K$_{2}$CeYO$_{4}$ (space group P2/m)
functional: DFT-HSE06
theoretical band gap: 2.73 eV